Simulation summary

compound	space group	system	method	result
Sc3FeGa3Sn2	P-62m	-	DFT-r2SCAN	volume 19.2 Å³/atom
CuGe<sub>3</sub>V<sub>12</sub>	Pmmm, No. 47	neutral Cu on the vanadium site (site 3 of 5), 32-atom supercell, referenced to the pure elements	PET-MAD-S 1.6 (machine-learned potential)	formation energy 0.81 eV
ordered In<sub>0.625</sub>Ga<sub>0.375</sub>Se<sub>0.5</sub>S<sub>0.5</sub>	P1, No. 1	I-on-Se substitution (site 2 of 4), substituted fraction x = 1/8	HSE06+D3(BJ)	theoretical widest gap near the Fermi level 1.130 eV; theoretical gap between filled and empty levels 0.000 eV
Ge<sub>3</sub>Sc<sub>10</sub>Te<sub>3</sub>	P-62m, No. 189	-	BLYP	density of states within about 0.4 eV of the Fermi level 0.839 states/eV per atom